DFT results

Formula; Space group; Case; Functional; Remark; Ionization potential [eV]
Cu5SiO4; P2_1/c; (10-2) facet; r2SCAN meta-GGA; -; 5.5
melilite-type Be2Nd2GeO7; -; (201) facet; r2SCAN meta-GGA; 4f levels left out; 6.0
TaVO4; I41md; (100) surface; r2SCAN meta-GGA; -; 5.2
V4O7; P-1; (112) surface; r2SCAN meta-GGA; -; 5.2